First-principles data

With PBEsol, we obtain for Zr3Si3N8 (No. 146) (same cell size and shape as Ge3Si3N8) a ⟨d_NN⟩ of 1.852 angstrom and an average of the 4 shortest interatomic distances from the Zr site of 2.045 angstrom.